DFT results

Within r2SCAN+rVV10 with HSE06 band edges, V(100)/MgO(100), lattice match 2 (remark: this method failed a lab check: a barrier's change between two metals on one substrate) is found to have an electron barrier height of 2.04 eV and a hole barrier height of 4.65 eV.